1. MgY₂Te₄ in R3̄m, No. 166: GW (G₀W₀@r2SCAN) computed energy gap 2.06 eV
2. vacancy-ordered double perovskite Rb₂SeBr₆, P = 4 GPa: r2SCAN0 computed energy gap 2.91 eV
3. barium metaantimonate (BaSb₂O₆) in C2/c, No. 15: N12 computed energy gap 2.62 eV
4. SrRuTeO₆ in P312, No. 149, under biaxial strain of -0.75% in the (0001) plane: GGA-PBEsol (remark: doubtful: the gap is so narrow that the bands may be crossed or inverted) computed energy gap 0.04 eV